Simulation summary

Crystal & Space group & Functional & Remark & Result \\
\hline
LaYMgZn & P4mm & r2SCAN & - & ΔE$_{f}$ -0.23 eV atom⁻¹ \\
MgCdMnF6 & P-31c & r2SCAN+U & - & NN Mg–F separation 1.99 Å; NN Mn–F separation 2.15 Å; NN Cd–F separation 2.23 Å \\
VCrNiIr & #47 & r2SCAN & - & ⟨ε$_{2}$^inter⟩ (800–2500 nm) 40 \\
Cu$_{2}$SnCl$_{6}$ & #148 & r2SCAN+rVV10 shifted to the HSE06 gap & - & calculated excess of the optical onset over the energy gap 0.11 eV; E$_{onset}$ (direct absorption, α = 10/μm) 2.45 eV; direct contribution to the absorption coefficient at 589 nm 0.10 per μm; ideal solar cell efficiency for a 0.5 μm thick absorber with direct absorption only 18.1 % \\
Sn$_{2}$GeBr$_{6}$ & #164 & r2SCAN+rVV10 & - & distance to the convex hull 51 meV/atom; cohesive energy 2.90 eV atom⁻¹; mass per unit volume 4.52 g/cm^3; formation enthalpy with spin-orbit coupling -0.682 eV atom⁻¹ \\
Hg$_{2}$SiF$_{6}$ & #2 & r2SCAN+rVV10 & - & ΔE$_{f}$ -2.54 eV atom⁻¹ \\
Ca$_{3}$Rh$_{2}$H & #15 & r2SCAN & - & unscreened free-carrier plasma energy ħω_p 2.43 eV; smallest principal value of unscreened ħω_p 1.71 eV; energy of the lowest-lying plasmon 9.11 eV; solar absorptance of an opaque sample 53 %; fraction of daylight transmitted by a 10-nm-thick film 27 %; energy width ΔE of the hyperbolic window 0.00 eV \\
In$_{2}$Ga$_{3}$ & #166 & r2SCAN & - & real part of the dielectric function at 633 nm -50; dielectric loss factor ε″ at 633 nm wavelength 20 \\
Zr$_{4}$CuP & #124 & r2SCAN & metallic, and in good metals electrons carry most of the heat & Wiedemann–Franz estimate of κ$_{e}$ at T = 300 K 11 W/m-K; B/G ratio 2.52; compressional wave velocity 5.36 km/s; transverse sound velocity 2.73 km/s; Debye velocity 3.06 km/s; Debye temperature 343 K; minimum lattice thermal conductivity 0.85 W/m-K \\
teschemacherite (NH$_{4}$HCO$_{3}$) & - & r2SCAN+rVV10 shifted to the HSE06 gap & - & E$_{onset}$ (direct absorption, α = 1/μm) 7.89 eV; calculated excess of the optical onset over the energy gap 0.60 eV; E$_{onset}$ (direct absorption, α = 10/μm) 8.58 eV; direct contribution to the absorption coefficient at 589 nm 0.00 per μm; ideal solar cell efficiency for a 0.5 μm thick absorber with direct absorption only 0.0 % \\
δ-Ga & R-3m & r2SCAN & - & imaginary part of the dielectric constant due to interband transitions at 3 eV 8.8; imaginary part of the dielectric constant due to interband transitions at 5 eV 2.1 \\
Hf$_{2}$NiPt & #38 & r2SCAN & - & plasma energy 3.94 eV; root-mean-square Fermi velocity 4.61 ×10⁵ m/s; interconnect figure of merit ρλ 15.3 ×10⁻¹⁶ Ω m²; lowest Drude plasma frequency 3.56 eV; plasma frequency along the direction where it is highest 4.56 eV; best-axis ρλ 11.9 ×10⁻¹⁶ Ω m² \\
RbTaCl$_{6}$ & #15 & r2SCAN+rVV10 & - & volume 26.7 Å3/atom \\
Sr2AuIn7 & P4mm & r2SCAN & - & total DOS at the Fermi energy calculated with SOC 0.24 per eV per atom \\
ilmenite-type manganese metagermanate & #148 & r2SCAN+U & - & per-atom electron population of the occupied O(2p) states 5.1; centroid of the occupied O 2p PDOS (E$_{VBM}$ = 0) -3.82 eV \\
Sr$_{3}$CaN$_{2}$Cl$_{2}$ & #8 & HSE06 & - & calculated band-gap energy 3.02 eV \\
Ca$_{2}$Rb$_{3}$Se$_{6}$U & C2/m & r2SCAN+rVV10 & - & magnetic moment 0.00 μB per atom \\
La$_{2}$MgNi$_{4}$Sn$_{3}$ & #115 & r2SCAN & - & mass per unit volume 7.36 g/cm^3 \\
CaV$_{2}$O$_{6}$ (calcium metavanadate) & #12 & r2SCAN & - & C$_{46}$ 15.8 GPa \\
GdNi$_{4}$B & #191 & r2SCAN & - & resistivity × MFP, worst axis 27.0 ×10⁻¹⁶ Ω m²; charge-current spin polarization P$_{j}$ 1 % \\
TlUGeO$_{5}$ & #15 & r2SCAN+U shifted to the HSE06 gap & - & refractive index at 589 nm for light polarized at 11° to a 2.04; refractive index for 589 nm light polarised parallel to the b-axis 2.08; n (λ = 589 nm, E at 14° to c) 2.08 \\
KYC$_{8}$O$_{8}$ & #124 & r2SCAN & - & calculated band-gap energy 2.59 eV \\
Hf$_{6}$CoTe$_{2}$ & #189 & r2SCAN & - & per-atom electron population of the occupied Hf(5d) states 3.2; occupied Hf 5d band centre relative to E$_{F}$ -2.24 eV; per-atom electron population of the occupied Co(3d) states 7.8; occupied Co 3d band centre relative to E$_{F}$ -2.13 eV; per-atom electron population of the occupied Te(5s) states 1.5; occupied Te 5s band centre relative to E$_{F}$ -13.61 eV \\
Y2Pd3PtGe4 & P-4m2 & r2SCAN & - & unscreened free-carrier plasma energy ħω_p 4.91 eV; smallest principal value of unscreened ħω_p 4.06 eV; energy of the lowest-lying plasmon 15.30 eV; plasmonic quality factor −ε$_{1}$/ε$_{2}$ at 633 nm 0.64; solar absorptance of an opaque sample 39 %; fraction of daylight transmitted by a 10-nm-thick film 41 % \\